Calculated properties

At the HSE06 hybrid DFT level, the fluorine-on-oxygen substitutional defect in InGaZnO4 (amorphous, 3 K/ps cooling) (remark: a learned potential made the glass; not checked against measurements; some of the neutral vacancies are shallow in r2SCAN, and may ionise in a larger cell) shows a standard deviation over sites of the Fermi level, counted upwards from the conduction band minimum, at which the ion takes two electrons and parts into a neutral O vacancy and a distant ion (charge +1) of 0.21 eV.